First-principles data

Formula, Symmetry, System, Theory, Formation energy of a surface O vacancy [eV]
Ba2CaCrO6, Fm-3m, "element: O, face: (2 1 0)", r2SCAN+U, -0.05
vanadia, P21/c, element: O, r2SCAN+U, 1.62
Fe2W2MoO12, P-1, -, r2SCAN+U, 3.68
sodium metabismuthate, R3c, element: O, r²SCAN, -1.28
Sr2FeScO5, Pmc21, element: O, r2SCAN+U, 3.70
MnSc5Nb6O24, P-1, element: O, r²SCAN, 2.79
Ti2VO5, C2/c, -, r2SCAN+U, 4.08
PbNiO3, R3c, element: O, r2SCAN+U, 0.21
CoVO4, Cmcm, "element: O, u: Co 1.3", r2SCAN+U with 1.3 eV on Co, 0.82
LaBiO4, P21/c, element: O, r²SCAN, -0.75
ZnFe2(AsO3)2(OH)2, C2/m, element: O, r2SCAN+U, 2.05
Zr11VO24, P1, -, r2SCAN+U, 3.27
lithium bismuthate, Pccn, "element: O, face: (0 0 1)", r²SCAN, -0.68
Bi2Te3O12, C2/c, element: O, r²SCAN, -0.01
Sr2Bi3FeO12, P-1, -, r²SCAN, 0.08